Computed values

Within r2SCAN, Fr2LuAgBr6 [Fm-3m] is found to have a formation energy of -1.90 eV/atom. IrPtCu6 intermetallic [P4/mmm] was studied in WC (remark: doubtful: it includes the strain energy of another functional's geometry), where its formation energy equals 0.01 eV/atom. Within r2SCAN, sodium strontium phosphide (NaSrP) [F-43m] is found to have a formation energy of -0.97 eV/atom. ZrAuAl2 intermetallic [P4/mmm] was studied in SCAN (remark: doubtful: it includes the strain energy of another functional's geometry), where its formation energy equals -0.74 eV/atom. Within r2SCAN, AuCuHgGeS4 [I-4] is found to have a formation energy of -0.27 eV/atom. Within HSE06, Ba3SrCa4Sn4 [Pm] is found to have a formation energy of -0.76 eV/atom. RuIr2CuAl4 intermetallic [P4mm] was studied in LDA (remark: doubtful: it includes the strain energy of another functional's geometry), where its formation energy equals -0.74 eV/atom. Within PET-OMAD-S (machine-learned potential), Zr3Se2S [R32] is found to have a formation energy of -1.57 eV/atom. Within SCAN+rVV10, Sr2NbO4 [I4/mmm] is found to have a formation energy of -3.15 eV/atom. ordered Sc0.25In0.25Al0.5N [P2/m] was studied in MACE-MPA-0 (machine-learned potential), where its formation energy equals -0.96 eV/atom. Mg2AlNbO6 [R3] was studied in r2SCAN, where its formation energy equals -3.04 eV/atom. Within PBEsol, BeZn3S3Te [P3m1] is found to have a formation energy of -0.67 eV/atom. Nb5Pt intermetallic [Cmmm] was studied in MACE-MPA-0 (machine-learned potential), where its formation energy equals -0.26 eV/atom. Within PET-OMAD-S (machine-learned potential), Nb3Cu intermetallic [Cmmm] is found to have a formation energy of 0.05 eV/atom. Sc2SbBi [P6_3/mmc] was studied in BEEF-vdW, where its formation energy equals -0.77 eV/atom. In4Al2As3Sb3 [P3m1] was studied in r2SCAN+D3(BJ) (remark: doubtful: it includes the strain energy of another functional's geometry), where its formation energy equals -0.28 eV/atom. Within r2SCAN+D3(BJ)-ATM, Cs2Ge2TeSeS4 [P1] (remark: doubtful: it includes the strain energy of another functional's geometry) is found to have a formation energy of -0.76 eV/atom. ordered Mg0.8Zn0.2O [C2/m] was studied in AM05 (remark: doubtful: it includes the strain energy of another functional's geometry), where its formation energy equals -2.49 eV/atom. ordered In0.6Al0.4Sb [I-4m2] was studied in r2SCAN+D4, where its formation energy equals -0.21 eV/atom. Within MACE-MPA-0 (machine-learned potential), Ti3Ru intermetallic [P4/mmm] is found to have a formation energy of -0.37 eV/atom. Within PET-OMAD-S (machine-learned potential), β-SrCN2 [R-3m] is found to have a formation energy of -0.91 eV/atom. In the lab, SrCN2 (phase not stated) shows a formation enthalpy of -72.5 kcal/mol (298 K). Within HSE06, Ti4GaPb intermetallic [P-6m2] is found to have a formation energy of -0.24 eV/atom. ordered Hf0.5Ti0.5B2 [P6/mmm] was studied in RPA@r2SCAN, where its formation energy equals -1.03 eV/atom. Within SCAN+rVV10, strontium ruthenium nickel oxide (SrRuNiO6) [P312] is found to have a formation energy of -1.59 eV/atom.